Simulation summary

| Formula | Case | Theory | Remark | Result |
|---|---|---|---|---|
| an O vacancy with added N near the interface of amorphous Al2O3 on amorphous InGaZn4O7 | 1.9 Å into the amorphous Al2O3 from interface 1 | DFT-r2SCAN | one site in one model; a lower structure may be missing; not checked against measurements | binding energy with respect to atomic N (positive = exothermic binding) at E<sub>F</sub> = E<sub>C</sub> of amorphous InGaZn<sub>4</sub>O<sub>7</sub> 2.17 eV |
| model 2 of the a-SiO<sub>2</sub>/a-InGaZnO<sub>4</sub> interface with a nearby O vacancy and added N | 6.6 Å into the amorphous InGaZnO4 from interface 1 | DFT-HSE06 | one site in one model; a nearby site is lower; a lower state of another sort isn't counted; a lower structure may be missing; includes a wider rearrangement of the stack; not checked against measurements | E<sub>bind</sub> of N (isolated-atom reference, positive = stable against loss of the atom), same charge +2 with and without the atom 3.92 eV |
| V_O with added N near the a-HfO<sub>2</sub>/a-In<sub>2</sub>O<sub>3</sub> interface | 0.0 Å into the amorphous HfO2 from interface 1 | DFT-r2SCAN | one site in one model; a lower structure may be missing; includes a wider rearrangement of the stack; not checked against measurements | E<sub>bind</sub> of N (isolated-atom reference, positive = stable against loss of the atom), same charge +2 with and without the atom 2.22 eV; dissociation energy for release of a free N atom, E<sub>F</sub> = E<sub>VBM</sub> of a-In<sub>2</sub>O<sub>3</sub> 4.03 eV; N binding energy with E<sub>F</sub> at midgap of a-In<sub>2</sub>O<sub>3</sub> (free-atom reference, positive = bound) 2.90 eV |
| V_O with added N near the a-Al<sub>2</sub>O<sub>3</sub>/a-InGaZnO<sub>4</sub> interface | 1.5 Å into the amorphous InGaZnO4 from interface 1 | DFT-r2SCAN | one site in one model; a nearby site is lower; a lower state of another sort isn't counted; a lower structure may be missing; the passivant doesn't stay bonded at the defect; the defect moves or rebonds away from this site; its depth differs with its charge; not checked against measurements | dissociation energy for release of a free N atom, E<sub>F</sub> = E<sub>VBM</sub> of a-InGaZnO<sub>4</sub> 4.11 eV |
| V_O with added N near the a-HfO<sub>2</sub>/a-InGaZn<sub>4</sub>O<sub>7</sub> interface | 1.0 Å into the amorphous HfO2 from interface 1 | DFT-HSE06 | one site in one model; the defect moves or rebonds away from this site; a lower structure may be missing; includes a wider rearrangement of the stack; not checked against measurements | E<sub>bind</sub> of N (isolated-atom reference, positive = stable against loss of the atom), same charge +2 with and without the atom 1.55 eV |
| V_O with added N near the a-HfO<sub>2</sub>/a-In<sub>3</sub>GaZn<sub>2</sub>O<sub>8</sub> interface | 2.9 Å into the amorphous In3GaZn2O8 from interface 1 | DFT-r2SCAN | one site in one model; includes a wider rearrangement of the stack; a lower structure may be missing; not checked against measurements | E<sub>bind</sub> of N (isolated-atom reference, positive = stable against loss of the atom), same charge +2 with and without the atom 1.60 eV; N binding energy with E<sub>F</sub> at midgap of a-In<sub>3</sub>GaZn<sub>2</sub>O<sub>8</sub> (free-atom reference, positive = bound) 1.60 eV; binding energy with respect to atomic N (positive = exothermic binding) at E<sub>F</sub> = E<sub>C</sub> of amorphous In<sub>3</sub>GaZn<sub>2</sub>O<sub>8</sub> 3.15 eV |
| V_O with added N near the a-Al<sub>2</sub>O<sub>3</sub>/a-InGa<sub>3</sub>Zn<sub>2</sub>O<sub>8</sub> interface | 1.1 Å into the amorphous InGa3Zn2O8 from interface 1 | DFT-r2SCAN | one site in one model; a lower structure may be missing; not checked against measurements | binding energy with respect to atomic N (positive = exothermic binding) at E<sub>F</sub> = E<sub>C</sub> of amorphous InGa<sub>3</sub>Zn<sub>2</sub>O<sub>8</sub> 3.96 eV |
| V_O with added N near the a-HfO<sub>2</sub>/a-InGa<sub>3</sub>Zn<sub>2</sub>O<sub>8</sub> interface | 0.1 Å into the amorphous HfO2 from interface 2 | DFT-r2SCAN | one site in one model; the defect moves or rebonds away from this site; a lower structure may be missing; not checked against measurements | binding energy with respect to atomic N (positive = exothermic binding) at E<sub>F</sub> = E<sub>C</sub> of amorphous InGa<sub>3</sub>Zn<sub>2</sub>O<sub>8</sub> 3.14 eV |